First-principles data

crystal, symmetry, method, formation enthalpy [eV per atom]
Fe2Al3Ga, Fd-3m, r2SCAN meta-GGA, -0.07
TiCu3, Pm-3m, DFT (PBEsol), 0.12